Calculated properties

With DFT-PBEsol, we obtain for ordered ScIn0.5Ga0.5Se3 in R3, rhombohedral a unit cell dimension a of 6.718 Å, a unit-cell parameter c of 18.07 Å, a mass density of 5.278 g/cm³, a ⟨dNN⟩ of 2.618 Å, a shortest center-to-vertex distance in the Se coordination polyhedron of 2.586 Å and a first-shell Se bond distance (max.) of 2.825 Å.